Compound & Symmetry & Case & Method & Remark & Rh local moment for q = -1 (PAW sphere) [μ_B] \\
\hline
wurtzite GaN & P63mc & Rh on Ga's site & r2SCAN & the spin is unsure & 1.96 \\